Ga₅InAg (space group P4/mmm), -1.2% biaxial strain in the (110) plane; HSE06; N(E) within ~0.2 eV of EF 0.255 states/eV per atom; strain energy -0.324 meV/atom; average in-plane stress (σxx + σyy)/2 (tensile > 0) -0.203 GPa
MoFeIr2 (space group P4/mmm), -2.4% uniaxial strain along [001]; mTASK; N(E) within ~0.2 eV of EF 0.587 states/eV per atom; average vF 4.571 10⁵ m/s
Mn₃CrV₂ (space group R3̄m); HSE06; N(E) within ~0.2 eV of EF 0.633 states/eV per atom; C11 394.0 GPa; C12 238.5 GPa; C13 197.3 GPa; C33 466.6 GPa; C44 18.71 GPa
YSb (space group P4/mmm); PBEsol+SOC; N(E) within ~0.2 eV of EF 0.883 states/eV per atom
Ga₇Ti (space group Fm3̄m), -0.5% biaxial strain in the (001) plane; r2SCAN; N(E) within ~0.2 eV of EF 0.495 states/eV per atom; strain energy 0.301 meV/atom; average in-plane stress (σxx + σyy)/2 (tensile > 0) -0.553 GPa
MnCu5Sb (space group P4/mmm); LDA; N(E) within ~0.2 eV of EF 0.489 states/eV per atom; spin polarisation near the Fermi level -29.26 %; largest on-site spin moment 3.370 μ_B; magnetocrystalline anisotropy energy (MAE, easy axis positive) 0.020 meV/atom; E_MCA/V (easy axis positive) 0.234 MJ/m³; orbital magnetic moment of the most magnetic element 0.016 μ_B
ZnCuAgY₃Cd₃ (space group P6̄); HSE06; N(E) within ~0.2 eV of EF 0.512 states/eV per atom
BiNb₂S₆ (space group C2/m), -0.5% biaxial strain in the (001) plane; HSE06; N(E) within ~0.2 eV of EF 0.097 states/eV per atom
Al₈Cr (space group I4/mmm); optB86b-vdW; N(E) within ~0.2 eV of EF 0.535 states/eV per atom; spin polarisation near the Fermi level -2.28 %; largest on-site spin moment 2.192 μ_B
PbIrBa (space group P4/nmm), at 8 GPa; LDA; N(E) within ~0.2 eV of EF 0.680 states/eV per atom
NiCu (space group P3m1), at 2 GPa; PBEsol; N(E) within ~0.2 eV of EF 1.138 states/eV per atom; average vF 2.514 10⁵ m/s; spin polarisation near the Fermi level -60.68 %; largest on-site spin moment 0.418 μ_B
ZnGeSe (space group P3m1), on the lattice of HgGeSe; r2SCAN+rVV10; N(E) within ~0.2 eV of EF 0.229 states/eV per atom; average vF 4.961 10⁵ m/s
GaFe₅V₄ (space group P4/mmm); r2SCAN (remark: doubtful); N(E) within ~0.2 eV of EF 0.952 states/eV per atom; spin polarisation near the Fermi level -9.84 %; largest on-site spin moment 2.443 μ_B
Ni₅Mn (space group P6̄2m), -0.75% biaxial strain in the (0001) plane; PBEsol; N(E) within ~0.2 eV of EF 1.415 states/eV per atom; spin polarisation near the Fermi level -22.96 %; largest on-site spin moment 2.874 μ_B; strain energy 1.460 meV/atom; average in-plane stress (σxx + σyy)/2 (tensile > 0) -3.000 GPa
Pd2CuGa (space group P4/mmm), +1.6% biaxial strain in the (001) plane, other dimensions held; PBEsol+SOC; N(E) within ~0.2 eV of EF 0.198 states/eV per atom; average vF 6.000 10⁵ m/s
In₃Ta₂ (space group P4/m); LDA; N(E) within ~0.2 eV of EF 0.567 states/eV per atom